Q: What does r²SCAN+rVV10 give for CuTa2O6 (P42/mnm)?
A: The magnetic moment per atom is 0.11 μB/atom.

Q: What does MS2 give for Mn2Ge (P63/mmc) (+0.75% biaxial strain in the (0001) plane)?
A: The magnetic moment per atom is 1.24 μB/atom.